DFT results

According to HSE03, a sheet of InFe3O4Cl4 (remark: not the ground state) has a total magnetic moment per atom of 1.25 μ_B/atom.
At the rSCAN level, a SrGa4(100) slab (I4/mmm) (8.8 Å film) (remark: doubtful) shows a density of states N(E) averaged over approximately E_F ± 0.2 eV of 0.363 states/eV per atom.